DFT-r2SCAN gives 193Ir Mössbauer spectroscopy of orthorhombic Ti₂Mn₂Ir₂GaAl (C222, no. 21) an isomer shift at Ir nuclei with respect to a metallic Ir absorber of 0.83 mm/s.

DFT-r2SCAN gives tetragonal Zr₆MoAu (I4/mmm, no. 139) an orbital-resolved DOS at EF for Zr 4d (eV⁻¹ per Zr atom) of 0.90, an orbital-resolved DOS at EF for Mo 4d (eV⁻¹ per Mo atom) of 0.82 and an orbital-resolved DOS at EF for Au 5d (eV⁻¹ per Au atom) of 0.14.

DFT-r2SCAN predicts that monoclinic Fe₁₃Ga₉ (C2/m, no. 12) has a Fermi-level density of states of 0.42 per eV per atom.

DFT-r2SCAN gives wolframite-type InVO₄ (remark: elastically unstable) an elastic modulus c11 of 300 GPa, an elastic modulus c12 of 135 GPa, an elastic modulus c13 of 150 GPa, an elastic modulus c22 of 233 GPa, an elastic modulus c23 of 115 GPa and an elastic modulus c33 of 318 GPa.

r2SCAN+U shifted to the HSE06 gap predicts that trigonal Na₅Cr(PO₄)₂F₂ (P3̄, no. 147) has a photon energy at which the direct absorption coefficient reaches 1 μm⁻¹ of 5.62 eV, a computed optical absorption onset relative to Eg of 0.37 eV, a photon energy at which the direct absorption coefficient reaches 10 μm⁻¹ of 5.92 eV, a direct optical absorption coefficient α at λ = 589 nm of 0.00 per μm and a limiting efficiency of a 0.5-micrometre-thick solar cell based on the direct absorption spectrum of 0.0 %.

DFT-r2SCAN predicts that Hf3NiGa2Al3 (P-62m) has a cell volume per atom of 16 Å3/atom.

DFT-r2SCAN predicts that tetragonal Cr₃RuRh₂ (P4/mmm, no. 123) has a width of the energy range where the principal components of Re ε differ in sign of 0.00 eV and an absorptive part ε2 of the interband dielectric function averaged from 800 to 2500 nm of 71.

DFT-r2SCAN gives rhombohedral Cs₂TiW₃O₁₂ (R3̄m, no. 166) an electron band mass of 1.30 m0.